Compound & Symmetry & Theory & Root-mean-square displacement of oxygen along the c axis at 298 K [Å] & rms vibrational amplitude of oxygen in a direction perpendicular to c at 298 K [Å] \\
\hline
PtFe2Ba3O9 & #186 & r2SCAN+U & 0.089 & 0.088 \\